Calculated properties

According to PET-MAD-S 1.6+D3(BJ) (machine-learned potential), a sheet of Al6TeS2Se3 (remark: doubtful: the cell and its end members may not have kept one structure) has an E$_{mix}$ (reference: Al$_2$TeSe and Al$_2$SSe sheets of the same type) of -10.1 meV atom⁻¹.